monoclinic ZrO2 [P21/c], Mg on Zr's site next to N on O's site, in its lowest form at each charge by HSE06 (remark: the supercell may bias an open shell's anisotropy; not checked against measurements) -> P_min (q = 0), lowest principal value of the elastic dipole tensor Pij (P > 0 for expansion) -4.1 eV, middle principal value of the elastic dipole tensor Pij at q = 0 (positive = expands the crystal) -1.2 eV, P1 in the 0 charge state (elastic dipole principal values ordered P1 ≥ P2 ≥ P3, positive for dilatation of the crystal) 5.1 eV
β-Si3N4(0001) covered with NH2 (6.0 nm⁻²) and NH (6.0 nm⁻²), band of the bend of NH bonded to two Si (3 modes per cell) at the reacting site before the step N-H* + HfCl4 → N-HfCl3* + HCl, 1.5 nm² surface cell by rev-vdW-DF2 (remark: such values missed their lab check in r2SCAN+rVV10) -> intensity-weighted centroid of the harmonic frequencies 1190 cm^-1
a-InGaZnO (In:Ga:Zn = 1:4:1), Ga atom (neighbours O at 1.83, 1.85, 1.85 and 1.95 Å; nearest metal Ga at 3.07 Å), defect-free, melt-quenched sample 7 by r2SCAN (remark: not checked against measurements; a learned potential made the glass) -> initial-state ΔBE(Ga 1s) vs. the Ga mean in the defect-free film 0.35 eV
amorphous Ga-Zn-O with Ga:Zn = 5:1, O atom (bonded to 3 Ga; 2.65 Å from the defect) at an O vacancy with one H 2.9 Å away (charge -1; as H on metal; the missing O was bonded to 3 Ga; the metals nearest to the vacant site are Ga at 1.5 Å, Ga at 1.6 Å, Ga at 2.1 Å, Ga at 3.1 Å and Ga at 3.5 Å) by LAK on r2SCAN geometries (remark: such values missed their lab check; a learned potential made the glass; metals trap two of the electrons) -> C_Q (e²qQ/h) of ¹⁷O 5.99 MHz
YCoGe2 [No. 63] by r2SCAN (remark: not checked against measurements) -> product of bulk resistivity and electron mean free path for current along a, with constant mean free path 11.6 ×10⁻¹⁶ Ω m², product of bulk resistivity and electron mean free path for current along b, with constant mean free path 36.2 ×10⁻¹⁶ Ω m², ρ₀λ product along c (constant mean free path approximation) 9.30 ×10⁻¹⁶ Ω m², orientation-averaged ρ₀λ figure of merit in the constant-mean-free-path approximation 13.5 ×10⁻¹⁶ Ω m²
initially bare GaN(10-10), after replacing 2 N by 3 O at 3.0 places per nm², 0.99 nm² supercell by r2SCAN+rVV10 -> q_O from Bader charge analysis, averaged over added O with 3 Ga in the first coordination shell -1.32 e, mean length of the O-Ga bonds formed by added O with Ga coordination number 3 1.900 angstrom
Al7BN8 [No. 8], substitutional chromium impurity at the boron site, ordered alloy by DD-RSH-CAM (remark: less sure for a partly filled d or f shell; a charge may not be stable; the carriers may be the host's own; this method missed its lab check) -> (-1/-2) level relative to the valence band maximum 5.49 eV, (-1/-2) level's depth below the conduction band minimum 0.41 eV, (-2/-3) level relative to the valence band maximum 5.53 eV, (-2/-3) level's depth below the conduction band minimum 0.36 eV
AlH(CH3) adsorbed on Al-terminated θ-CuAl2(001) precovered with 3.8 (Cp) per nm², 1.83 nm² cell by RPBE//rev-vdW-DF2 (remark: the same calculation in rev-vdW-DF2 missed its lab check on clean surfaces; the surface itself rearranges; an adsorbed state may be short-lived; the search may have missed a lower arrangement of the layer) -> formation energy from bulk Al and gaseous CH4 2.03 eV
bare wurtzite ZnO(10-10), ordered monolayer of the phosphonic acid C11H25O3P (R-PO(OH)2 → RPO3H* + H*, R = undecyl, H* on a surface anion), 3.98 molecules per nm², 2 per cell by rev-vdW-DF2 (remark: a proton has passed between the heads, so the equation gives their average form) -> count of tail torsion angles in the gauche state 0 per cell, mean number of surface anchoring bonds 1.5 per molecule, average O–Zn bond length (molecule–surface) 1.93 angstrom
wurtzite AlN, substitutional gallium impurity at the aluminum site adjacent to a substitutional yttrium impurity at the aluminum site, charge +1, spin 1/2, about C1 symmetry, nucleus: Ga with 4 N at 1.90 to 1.97 Å, part of the defect, 1.97 Å from the atom with the most spin by PBEsol on HSE06 geometries (remark: the isotropic part lacks core polarization) -> gallium-69 contact hyperfine constant -55.2 MHz, anisotropic part (A∥ − a_iso)/2 of the ⁶⁹Ga hyperfine interaction 4.10 MHz
a-InGaZnO (In:Ga:Zn = 1:1:4), Zn atom (bonded to 4 O; 3.25 Å from the defect) at interstitial H (charge +1; as a hydroxyl; nearest metals Zn at 2.4 Å, In at 2.5 Å, Zn at 2.5 Å, In at 2.6 Å and Zn at 2.7 Å) by LAK on r2SCAN geometries (remark: such values missed their lab check; a learned potential made the glass; includes a lasting rearrangement of the glass) -> ⁶⁷Zn quadrupole coupling C_Q (eQV_zz/h) 37.3 MHz
Ti_1/α-Al2O3(0001) (adatom on the bare support) by transition-state theory on rev-vdW-DF2 with r2SCAN+rVV10's prefactor (remark: the same calculation in r2SCAN+rVV10 missed its lab check on barriers) -> Γ_hop per path in the easiest direction at 25 °C 0.00025 s⁻¹, Γ_hop per path in the easiest direction at 100 °C 0.50 s⁻¹, Γ_hop per path in the easiest direction at 250 °C 2900 s⁻¹, Γ_hop per path in the easiest direction at 400 °C 360000 s⁻¹
the reaction SiH2I2* → SiHI2* + H* on Si-terminated tetragonal WSi2(112) precovered with 14.5 Si per nm², 1.24 nm² cell by harmonic transition-state theory on rev-vdW-DF2 (remark: this method missed its lab check on clean surfaces' barriers; the surface itself rearranges; the layer rearranges into a lower form than its reference; the search may have missed a lower arrangement of the layer) -> log10 of the reactive sticking coefficient at 300 °C -0.2
dissociative electron attachment to gas-phase TaCl4(NiPr2) forming NiPr2⁻ and TaCl4 by ωB97M-V//ωB97X-D3(BJ) (remark: not checked against measurements) -> thermochemical threshold Eth(0 K) 2.46 eV
initially bare Pd(111), after adsorbing 5.1 O per nm², removal of one surface atom as PdO(g), 0.79 nm² cell by rev-vdW-DF2//r2SCAN+rVV10 (remark: not checked against measurements; a rebuilt layer, which a real surface needn't reach; an upper bound; its electronic state is in doubt; r2SCAN+rVV10's magnetism here may be an artefact) -> removal energy at the easiest site found, with any ligands taken from the surface 5.62 eV
Si0.5Ge0.5(100)-(2×1), with one Cl on each dimer atom, N atom (in C6H16NSi; bonded to 2 C and Si) of reacted SiH3(NiPr2) (split into C6H16ClNSi (with Cl from the slab, with no bond to the surface) and H (on Ge)), coverage 0.82 per nm² by PBEsol ΔSCF on r2SCAN+rVV10 geometries (remark: its lab check passed, but had no case like this; one random arrangement of the alloy; other products may be lower) -> binding energy Eb of the nitrogen 1s level with respect to the vacuum level of the surface without adsorbates (calibrated to one measured line) 403.42 eV